r²SCAN gives GaBa2K2Ge2 (Pm) a D_calc of 3.15 g/cc, a ΔE vs. competing phases of 15 meV atom⁻¹, a cohesion energy of 2.81 eV/atom and an electronic DOS g(EF) of 0.44 per eV per atom.

HSE gives Ta2La5O12 (C2/m) a theoretical minimum direct band gap of 1.69 eV.